PBE predicts that cubic perovskite potassium trifluoronickelate (Pm-3m, #221) (biaxially strained by +0.75% in the (001) plane) (remark: not the ground state) has a min. optical phonon freq. at Γ (imag. as negative) of 122.5 cm-1.
PBEsol+D3(BJ) gives BaPbO$_2$ (P4/mmm, #123) a min. optical phonon freq. at Γ (imag. as negative) of -258.6 cm-1.
rev-vdW-DF2 gives SbB$_2$N$_3$ (P6$_3$/mcm, #193) a min. optical phonon freq. at Γ (imag. as negative) of -140.3 cm-1.
SevenNet-0 (machine-learned potential) predicts that rutile SnO2 (P42/mnm) (+3% uniaxial strain along [001]) has a min. optical phonon freq. at Γ (imag. as negative) of 116.8 cm-1.
PBEsol gives GeSi$_3$ (P2/m, #10) (biaxially strained by -0.8% in the (100) plane) a min. optical phonon freq. at Γ (imag. as negative) of 75.92 cm-1.
PBE gives InAlN$_2$ (P3m1, #156) (biaxially strained by +1.5% in the (0001) plane) a min. optical phonon freq. at Γ (imag. as negative) of 147.6 cm-1.
PET-OMat-S (machine-learned potential) gives ZrWC$_2$ (P-6m2, #187) ((0001) plane strained biaxially by +2%, remaining dimensions unchanged) a min. optical phonon freq. at Γ (imag. as negative) of 127.0 cm-1.
PET-OMat-S (machine-learned potential) predicts that an isolated sheet of NbSSe (under an in-plane biaxial strain of +3%) has a min. optical phonon freq. at Γ (imag. as negative) of 150.1 cm-1.
EAM (force field) predicts that Co$_2$PtNi$_9$ (P4/mmm, #123) has a min. optical phonon freq. at Γ (imag. as negative) of 89.59 cm-1.
SevenNet-0 (machine-learned potential) gives Sr2Ge (P63/mmc) a min. optical phonon freq. at Γ (imag. as negative) of 14.18 cm-1.
MACE-MPA-0 (machine-learned potential) gives CaZrPd$_6$Si$_4$ (P6/mmm, #191) a min. optical phonon freq. at Γ (imag. as negative) of -74.47 cm-1.
PBE gives HfNbC$_2$ (P4/mmm, #123) (biaxially strained by +1.5% in the (001) plane) a min. optical phonon freq. at Γ (imag. as negative) of 179.4 cm-1.
PET-OMat-S (machine-learned potential) predicts that Zn$_3$SeTe$_2$ (C222, #21) has a min. optical phonon freq. at Γ (imag. as negative) of 51.45 cm-1.
PET-OMat-S (machine-learned potential) gives TiFe (Pm-3m) (+3.6% biaxial strain in the (001) plane, other dimensions held) a min. optical phonon freq. at Γ (imag. as negative) of 198.4 cm-1.
PBEsol predicts that Cu2GaAlO4 (P2/m) (on the lattice of Cu2InAlO4) has a min. optical phonon freq. at Γ (imag. as negative) of 59.55 cm-1.
MACE-MPA-0 (machine-learned potential) gives PbCaHf2O6 (P4/mmm) a min. optical phonon freq. at Γ (imag. as negative) of -139.4 cm-1.